formula  case  functional  remark  result
gas-phase dissociation PhNHMe → C6H6N (SMILES [NH]c1ccccc1) + CH3  parent molecule: N-methylaniline  B2GP-PLYP-D3(BJ)//ωB97X-D3(BJ)  not checked against measurements; spin-contaminated  bond dissociation energy at 0 K 3.19 eV
aqueous conversion of [MoCl2(OH)4]²⁻ (octahedral, triplet) to [MoOCl2(OH)2]²⁻ (trigonal bipyramidal, singlet)  atom balance closed with H2O(liq)  LC-ωPBE-D3(BJ)/SMD//B3LYP-D4 with no outer waters  not checked against measurements  ΔG⦵ at 25 °C 25.9 kJ/mol
gaseous Mn(triaz)2  triaz: 1,3-diisopropyltriazenido  PBE0-D3(BJ)  -  total dipole moment 0.00 D; E_HOMO -5.92 eV; theoretical ΔE_HOMO-LUMO 5.10 eV; zero point energy 1070.0 kJ/mol; standard-state entropy at 298 K 716 J/(mol K); strongest IR band position (harmonic) 1416 1/cm
bare W(110)  reaction Mo(NtBu)2(NMe2)2 → Mo(NtBu)2(NMe2)* + NMe2* (Mo(NtBu)2(NMe2)2 = bis(tert-butylimido)bis(dimethylamido)molybdenum) at a full inhibitor layer of acetylacetone (enol) (bound by Hacac → C5H7O2* + ½ H2; 2.7 per nm²), less one molecule per cell,, 1.48 nm² cell, gas at 10 Pa  transition-state theory on r2SCAN+rVV10  not checked against measurements; a product has no bond to the surface, and might desorb; its electronic state is in doubt; the product can fall back, so it assumes a further step that takes 1 s; with estimated vibrations  log10 of the net rate per site in s⁻¹ at 150 °C, for this reaction in the absence of competing ones -12.6; log10 of the net rate per site in s⁻¹ at 250 °C, for this reaction in the absence of competing ones -14.0; log10 of the net rate per site in s⁻¹ at 350 °C, for this reaction in the absence of competing ones -14.9
gaseous SiCl2(thf)  thf: tetrahydrofuran  PBE0-D3(BJ)  -  total dipole moment 6.36 D; E_HOMO -6.36 eV; theoretical ΔE_HOMO-LUMO 5.87 eV; zero point energy 322.3 kJ/mol; standard-state entropy at 298 K 412 J/(mol K); strongest IR band position (harmonic) 441 1/cm
bare α-quartz SiO2(0001), closed by siloxane bridges  etch step (*O)4Si + H2O(g) → (*O)3Si(OH) + *OH (H2O breaking the Si-O back bond), 1.44 nm² cell  HSE06-D3(BJ)//r2SCAN+rVV10 with a ωB97M-V cluster correction  r2SCAN+rVV10 missed its lab check on barriers; a higher saddle may lie on the way  activation energy from the adsorbed state 2.52 eV; transition-state energy relative to the separated reactants 2.34 eV; reverse barrier from an intermediate 0.66 eV
an isolated pair of neutral Si and Te atoms  lowest electronic state found, spin-unrestricted  scalar-relativistic r2SCAN  -  ⟨S^2⟩ at 1.2 Å separation 0.00; ⟨S^2⟩ at 1.3 Å separation 0.00; ⟨S^2⟩ at 1.4 Å separation 0.00; ⟨S^2⟩ at 1.5 Å separation 0.00; ⟨S^2⟩ at 1.6 Å separation 0.00; ⟨S^2⟩ at 1.8 Å separation 0.00
C6H12NO4 monoanion in an aqueous medium  singlet, protonated at alcohol O ×2; ligand, in any protonation state: bicinate  ωB97M-V/SMD//B3LYP-D4 with no outer waters  -  partial charge on the most negative donor atom from intrinsic atomic orbital analysis -0.76 e; IAO charge on the most positive H 0.372 e